Calculated properties

Compound & Symmetry & System & Functional & Result \\
\hline
rhombohedral Pb$_{5}$STe$_{4}$ & R3m & - & DFT (r2SCAN) & cell volume per atom 43.3 Å^3/atom \\
tetragonal Ca$_{2}$Ba$_{2}$P$_{2}$O & I4/mmm & at the lattice parameters of Ba$_{2}$Ca$_{2}$As$_{2}$O & r2SCAN-L & theoretical band gap 0.87 eV \\
trigonal TiLi$_{2}$N$_{2}$ & P$\bar{3}$m1 & uniaxial strain ε = +1.2% along [1$\bar{1}$00] & DFT (PBEsol) & E$_{strain}$ 1.248 meV/atom; σ$_{uniaxial}$ (tensile > 0) 4.104 GPa \\
tetragonal XeF$_{2}$ (xenon(II) fluoride) & I4/mmm & pressure: 6 GPa & HSE06+D3 & cell volume per atom 17.4 Å^3/atom \\